Calculated properties

compound  space group  system  experiment  method  result
AlGe3N5  Pna2_1  -  -  r2SCAN  calculated direct band gap 1.97 eV
BaIn2Ge2As2  R-3m  -  -  r2SCAN  density ρ 5.58 g/cm3; energy relative to competing phases 35 meV/atom; crystal binding energy relative to isolated atoms 3.45 eV per atom; density of states at the Fermi level 0.01 per eV per atom
tetragonal CsN3  I4/mcm  -  bulk modulus 18 GPa  r2SCAN, Reuss's bound at 300 K  BR (300 K, r2SCAN) 14.3 GPa
GeSbBr8  P-1  -  -  r2SCAN+rVV10  average volume per atom 34 A^3/atom
Zr2AuIn2  Pmm2  -  -  r2SCAN  average volume per atom 22 A^3/atom
Sb4As2Te3  R-3m  -  -  r2SCAN+D4  average volume per atom 31 A^3/atom
ScCrF5  P4/nmm  -  -  r2SCAN+U  average volume per atom 16 A^3/atom
CaNiN  P4_2/mmc  double counting: following, bands: pbesol, kelvin: 600  -  PBEsol+DMFT at 600 K  magnetic-ion share of the DMFT DOS at the gap edge where that share is smaller (0 if gapless or if a wide band sets the gap) 0.00 %